| crystal | space group | system | method | remark | result |
|---|---|---|---|---|---|
| Ru2SrO6 | P-31m, #162 | start: r²SCAN | DFT (r²SCAN) | - | band gap of the r2SCAN run from which G0W0 starts 1.06 eV |
| VCs4Se4 | P42/nmc, #137 | - | r²SCAN | - | shear modulus 5 GPa; Young's modulus 14 GPa |
| Sn7TiO16 | Immm, #71 | - | r²SCAN | - | bulk modulus 210 GPa |
| Al3Cu2Pr | P6/mmm, #191 | - | r²SCAN | - | resistivity at 300 K of a square wire 8 nm wide in r2SCAN 35.3 μΩ cm |
| ScKO2 | R-3m, #166 | - | r²SCAN | - | formation energy -3.04 eV/atom |
| InCrO3 | R-3 | - | r²SCAN | - | net magnetic moment 0.00 μB/atom |
| NbTa3Tl2O11 | C2/c, #15 | (10-1) surface plane | r²SCAN | - | surface energy 0.86 J/m2 |
| MoAg4O4 | I-4, #82 | carriers: holes | HSE06 with spin-orbit coupling where it matters, at 300 K | - | density-of-states mass of the holes in HSE06 0.62 mₑ |
| TcSrO3 | P63/mmc, #194 | - | r²SCAN | - | shear modulus 54 GPa; Young's modulus 142 GPa |
| InBe2CuSe4 | I-42m, #121 | wavelength: 470, thickness: 400, diameter: 20, bias: 0.8, gap: HSE06, bands: semilocal | a photodiode's simulation (drift-diffusion, with HSE06's gap and AMSET on r²SCAN's bands) | - | photodiode bandwidth 31.92 GHz; quantum efficiency at 470 nm 75 %; bandwidth-efficiency product 23.89 GHz; saturation current density 7013.0 A/cm² |
| Rb5Cu5O12 | C2/m, #12 | temperature: 300 | r²SCAN+U | - | lattice thermal conductivity along c at 300 K by the Boltzmann equation in r2SCAN+U 0.71 W/(m K) |
| GaInAsP | I212121, #24 | - | HSE | - | calculated band gap 1.31 eV |
| K2PtH4 | P4/mmm | carriers: electrons | PBEsol, with the gap widened to HSE06's | - | electronic permittivity with the gap widened to HSE06's 3.2; static permittivity with the gap widened to HSE06's 6.7 |
| Fe5Ti4Sb4 | P-43m, #215 | (111) surface plane | r²SCAN | - | surface energy 1.58 J/m2 |
| Bi3PbTe2 | P-3m1, #164 | - | r²SCAN+rVV10, for the best-conducting or the mean polarisation | above a zero of ε1 at 0.78 eV that is too damped to count | energy of the lowest plasmon for the best-conducting or the mean polarisation 5.73 eV |
| SnCs2SiTe4 | P21/c, #14 | - | HSE | - | calculated least direct gap 2.01 eV |